DFT results

When the polar Pca2₁ phase of Hf0.5Zr0.5O2 with 3.12 cat.% Ca and compensating vacancies on 1.56% of O sites ((111) film, +3% biaxial strain, one Zr16Hf15CaO63 SQS) is calculated with r²SCAN+rVV10, the density is 7.742 g/cm³ and the effective polar phonon frequency is 264 cm-1.

We ran RPBE on r²SCAN geometries on vacancy-assisted Al migration in niobium (Nb) (Im-3m, #229) (substitutional on the Nb site, paired with V_Nb) (remark: the same calculation in r2SCAN missed its lab check on differences between solutes) and found that its activation energy of diffusion with equilibrium vacancies is 3.09 eV and its activation energy of diffusion at a fixed vacancy concentration is 0.47 eV.

When the gas-phase dissociative ionization e⁻ + BCpCl2 → BCl2 + Cp⁺ + 2 e⁻ is calculated with r²SCAN-D4//ωB97X-D3(BJ) (remark: not checked against measurements), the thermochemical threshold energy at 0 K is 11.51 eV.

We ran PBE0-D3(BJ)//ωB97X-D3(BJ) on the gas-phase dissociation GeMe(OMe) → Ge(OMe) + CH3 (remark: not checked against measurements) and found that its bond dissociation energy at 0 K is 2.73 eV.

We ran B2GP-PLYP-D3(BJ)//ωB97X-D3(BJ) on dissociative electron ionisation of an isolated SiHFBr molecule giving neutral SiFBr, H⁺ and 2 outgoing electrons (remark: not checked against measurements) and found that its thermochemical threshold energy at 0 K is 15.47 eV.

When the etch step (*O)2SiF2 + H2O(g) → (*O)SiF2(OH) + *OH (H2O breaking the Si-O back bond) on amorphous SiO2 with a surface F coverage of 4.1 nm⁻² (central Si with r(Si–F) = 1.56, 1.58 Å and r(Si–O) = 1.60, 1.61 Å before reaction, scissile bond 1.61 Å, A_cell = 1.45 nm²) is calculated with r²SCAN+rVV10 (remark: one patch of a glass that a learned potential made; one site of one small amorphous model; the surface is metastable, as it has a lower form; charges from the smooth valence density), the total Bader charge of the atoms that came from the gas (at the transition state) is -0.03 e and the total Bader charge of the atoms that came from the gas (with the products adsorbed) is -0.10 e.

We ran r²SCAN+rVV10 on the reaction Ge2H6(g) + Cl* → GeH3* + GeH3Cl(g) (exchange with a surface group; the two bonds swap partners) at a surface Ge atom next to Si on Cl-covered Si(001)-2×1 (2.36 nm² surface cell) (remark: not checked against measurements; a lower path may exist; includes a rearrangement after desorption) and found that its overall barrier (largest rise from any state to a later one, desorption included) is 2.12 eV.

We ran DFT (r2SCAN) on an O atom (bonded to 1 In and 2 Ga; 2.54 Å from the defect) at an O vacancy holding two H (charge +2; as one H on metal and a hydroxyl; the missing O was bonded to 1 In and 2 Ga; nearest metals Ga at 1.8 Å, In at 2.1 Å, Ga at 2.2 Å, In at 3.3 Å and Ga at 3.6 Å) in amorphous indium gallium oxide with an atomic In:Ga ratio of 1:2 (remark: such values missed their lab check; a learned potential made the glass; the structure isn't a minimum in HSE06) and found that its quadrupole coupling C_Q of ¹⁷O is 5.91 MHz and its field-gradient asymmetry η is 0.39.

We ran ωB97M(2)//PBE0-D3(BJ) on the gas-phase reaction Al(N(CH3)2)2I → AlH(N(CH3)2)I + CH3NCH2 (remark: not checked against measurements) and found that its reaction enthalpy at 298 K is 166.2 kJ/mol.

We ran r²SCAN+rVV10 on r²SCAN geometries on one impact of a neutral 15 eV He atom on clean (100) surface of tungsten (incident along the normal, on a line that passes 0.70 Å from W at the top and 1.64 Å from W 1.5 Å below the top, slab at 0 K, at the moment of the greatest force on the projectile) (remark: not checked against measurements; one trajectory, not a mean) and found that its potential energy (relative to the slab at rest and the projectile far away) is 9.94 eV.

When gaseous ZrF4(SMe2)⁻ (doublet, in loosely held pieces, anion of: (dimethyl sulfide)tetrafluorozirconium) is calculated with ωB97X-D3(BJ), the Hirshfeld charge on the Zr atom is 0.65 e, the least positive Hirshfeld charge on one F atom is -0.33 e, the most positive Hirshfeld charge on one F atom is -0.32 e, the Hirshfeld spin population on the Zr atom is 0.04, the lowest Hirshfeld spin population on one F atom is 0.00 and the highest Hirshfeld spin population on one F atom is 0.01.

When H2O* → OH* + H* on acac-precovered Ru(10-15) (1.8 acac/nm²) (1.69 nm² cell, acac: acetylacetonate) is calculated with harmonic transition-state theory on optB88-vdW//rev-vdW-DF2 (remark: the same calculation in rev-vdW-DF2 missed its lab check on clean surfaces' barriers; the barrier may be far too high, as the path may not begin at the reactant's lowest pose), the log10 of the forward rate constant in s⁻¹ (200 °C) is 3.7, the log10 of the forward rate constant in s⁻¹ (300 °C) is 5.4, the log10 of the forward rate constant in s⁻¹ (400 °C) is 6.7 and the log10 of the backward rate constant in s⁻¹ (300 °C, per site at unit coverages) is 0.1.

We ran r²SCAN ΔSCF on r²SCAN+rVV10 geometries on a surface Zn atom (bonded to 3 O; 1.6 Å below the adsorbate-free surface's top heavy atom; one of 2 alike) beside intact adsorbed aniline on hydroxylated wz-ZnO(0001) (5.6 μ-OH nm⁻²) (coverage = 0.92/nm2) (remark: the slab has an unscreened polarization field; a bond of the surface opens) and found that its final-state (screening) part of the Zn 2p3/2 shift (relative to the substrate's own line) is -0.10 eV.

When the reaction C6H13S* + H2O → HexSH + OH* at a full inhibitor layer of hexanethiol (bound by HexSH + OH* → C6H13S* + H2O; 4.2 per nm²) on amorphous HfO2 with 6.7 OH per nm² (1.19 nm² cell, gas at 10 Pa) is calculated with transition-state theory on HSE06-D3(BJ)//r²SCAN+rVV10 (remark: r2SCAN+rVV10 missed its lab check on layers' densities and losses; one patch of a glass that a learned potential made), the Arrhenius activation energy of the reaction from the adsorbed state (250 °C) is 0.96 eV, the log10 of the rate constant of the reaction from the adsorbed state in s⁻¹ (250 °C) is 3.8, the log10 of the reverse rate constant in s⁻¹ (250 °C) is 13.0 and the log10 of the reaction probability per collision (250 °C) is -7.3.

We ran HSE06 (partly with r²SCAN force constants) + T-matrix and Boltzmann transport on Ga_Zr in monoclinic zirconia (P2_1/c, #14) (charge -1, defect conc. 1E20 cm-3, w/o free-carrier scattering) (remark: the same calculation in r2SCAN missed its lab check on dopants that give free carriers; the defect's scattering is probably a little low; the host's anharmonic force constants fit less well than usual) and found that its mean phonon-defect scattering rate (1.5 THz) is 1.9 ns⁻¹, its mean phonon-defect scattering rate (2 THz) is 7.5 ns⁻¹, its mean phonon-defect scattering rate (3 THz) is 84 ns⁻¹, its mean phonon-defect scattering rate (4 THz) is 94 ns⁻¹, its mean phonon-defect scattering rate (6 THz) is 80 ns⁻¹ and its mean phonon-defect scattering rate (8 THz) is 110 ns⁻¹.

We ran LAK on r²SCAN geometries on an O atom (bonded to 1 In and 2 Ga at 1.86 to 2.25 Å) in amorphous In-Ga oxide (In:Ga = 3:1) (defect-free, quenched sample 2) (remark: such values missed their lab check; a learned potential made the glass) and found that its quadrupole coupling C_Q of ¹⁷O is 3.94 MHz.

We ran LAK on r²SCAN geometries on a Ga atom (bonded to 4 O at 1.84 to 1.87 Å) (the lower in coupling of 2 such) in amorphous gallium zinc oxide with an atomic Ga:Zn ratio of 5:1 (pristine, quenched model 2) (remark: such values missed their lab check; a learned potential made the glass; the sign means little, as η is near 1) and found that its quadrupole coupling C_Q of ⁷¹Ga is 11.2 MHz.

We ran vdW-DF2 on SiHCl3/(2×1)-O/Mo(110) with half a monolayer of threefold-site O (coverage 0.89 per nm², reacted: split into SiHCl2 (on O) and Cl (on Mo), 1 Si-Cl bond opened) (remark: not checked against measurements; other products may be lower) and found that its reactive adsorption energy from the gas (negative if exothermic) is -1.45 eV.

We ran CCSD(T)//PBE0-D3(BJ) on the gas-phase reaction La(vinyl)3 → La(vinyl)2 + vinyl (remark: not checked against measurements; the program warned about an electronic state) and found that its bond dissociation enthalpy at 298 K is 326.6 kJ/mol.

When the Ga_Sn–H_i complex in tetragonal rutile tin dioxide (ground-state structure at each charge state q) is calculated with DD-r²SCAN (remark: not checked against measurements), the relaxation volume (charge +1, Fermi level at the valence band top) is -1.0 Å³ and the relaxation volume (charge +1, Fermi level at the conduction band bottom) is 7.6 Å³.

When N_Ge in germanium-I (at the measured lattice, charge 0, spin 1/2, about C3v symmetry, nucleus: Ge with 4 Ge at 2.45 to 2.48 Å, 4.21 Å from the atom with the most spin, mean of 3 alike) is calculated with PBEsol on HSE06 geometries (remark: probably depends on the cell's size; sensitive to the k-mesh), the net spin on the atom (in its Voronoi cell) is 0.007 electrons.

We ran ωB97M-V without VV10//ωB97X-D3(BJ) on gaseous FeO(OH) (name: hydroxooxoiron) (remark: not checked against measurements; a ground state's spin is unsure) and found that its mean static electronic polarizability is 5.84 Å³.

We ran RPBE on the (0001) surface of osmium and found that its work function is 5.20 eV.

We ran PBEsol (partly with r²SCAN force constants) + T-matrix and Boltzmann transport on the phosphorus monovacancy (V_P) in cubic boron phosphide (charge state +1, free-carrier scattering neglected) (remark: the same calculation in r2SCAN missed its lab check on dopants that give free carriers; from a small supercell, whose images affect the defect strongly; a lower structure may have been missed; this charge state may not be the stable one) and found that its lattice thermal conductivity at 300 K (1e17 defects/cm³) is 492 W/(m K), its lattice thermal conductivity at 300 K (1e18 defects/cm³) is 466 W/(m K), its lattice thermal conductivity at 300 K (1e19 defects/cm³) is 334 W/(m K), its lattice thermal conductivity at 300 K (1e20 defects/cm³) is 141 W/(m K) and its lattice thermal conductivity at 300 K (1e21 defects/cm³) is 45.0 W/(m K).

We ran r²SCAN+rVV10 on an isolated slab with 3 metal-atom layers built from bulk P21/c Hf0.5Zr0.5O2 in the (111) orientation (cations ordered in alternating Hf and Zr planes, 4 H2O per surface, in-plane cell area 49 Å²) (remark: not checked against measurements; sensitive to the arrangement of H) and found that its change from the bulk in the spacing between cation layers 1 and 2 (counted from the face with the higher vacuum level) is 0.2 % and its change from the bulk in the spacing between cation layers 2 and 3 (counted from the face with the higher vacuum level) is 0.4 %.

When an O atom (neighbours Ga at 1.84 Å (which has 4 O), Zn at 1.94 Å (4 O), In at 2.08 Å (5 O); 3.29 Å from the defect) at an O vacancy (charge 0; the missing O was bonded to 1 In, 1 Ga and 1 Zn; nearest metals Zn at 1.6 Å, Ga at 1.8 Å, In at 2.5 Å, Zn at 2.6 Å and In at 3.1 Å) in low-density non-crystalline InGaZnO4 (mass density 5.24 g/cm³) (1 eV smearing, energy calibration from the experimental ZnO peak position) is calculated with LAK with a full core hole on r²SCAN geometries (remark: such values missed their lab check; a learned potential made the glass), the onset of the O K-edge absorption (where the cross-section reaches 0.25 Mb) is 532.11 eV, the centroid of the O K-edge absorption (over 528 to 548 eV) is 538.23 eV, the peak energy of the O K-edge absorption (1st of 2 peaks) is 535.9 eV and the peak energy of the O K-edge absorption (2nd of 2 peaks) is 542.1 eV.

When Mo_i in amorphous Ta2O5 (q = +5, EF = Eg/2 above the VBM, average of the lowest-energy sites of all cells) is calculated with HSE06 on r²SCAN geometries (remark: not checked against measurements; a learned potential made the glass), the solution energy (against a free Mo atom) is -8.07 eV.

We ran CCSD(T)//PBE0-D3(BJ) on the gas-phase reaction SiH2(NMe2)2 → SiH3(NMe2) + MeN=CH2 (remark: not checked against measurements) and found that its activation enthalpy at 298 K (one step) is 295.7 kJ/mol.

When gaseous ZnBrI (name: bromoiodozinc) is calculated with PBE0-D3(BJ)//ωB97X-D3(BJ) (remark: not checked against measurements; probably a little low, as the bonds to iodine come out too short), the vertical electron affinity is 0.47 eV and the anion vertical detachment energy is 2.35 eV.

We ran DFT (r2SCAN) on N on O's site in amorphous In-Ga-Zn oxide (In:Ga:Zn = 2:3:1) (at an O site originally bonded to Ga at 1.88 Å, Ga at 2.02 Å, Zn at 2.12 Å, In at 2.22 Å, Fermi level at the conduction band minimum, against ½N2 and ½O2) (remark: a learned potential made the glass; not checked against measurements, and a related check on crystals missed; a single hole may be bound too weakly; one site in one model) and found that its formation energy (charge 0) is 4.82 eV.

When the gas-phase reaction SiH3(NEt2) → SiH2(NEt2) + H is calculated with a collision-limit estimate on CCSD(T)//PBE0-D3(BJ) (remark: not checked against measurements), the log10 of an upper bound on the high-pressure rate constant in s⁻¹ (200 °C) is -24.3, the log10 of an upper bound on the high-pressure rate constant in s⁻¹ (300 °C) is -17.1 and the log10 of an upper bound on the high-pressure rate constant in s⁻¹ (400 °C) is -12.0.

We ran r²SCAN+rVV10 with HSE06 band edges on H on S's site in 2H-WS2 (P63/mmc) (remark: such peaks were too low in GaN; this method missed its lab check on levels) and found that its emission peak if radiative (hole capture at charge -1) is 0.87 eV.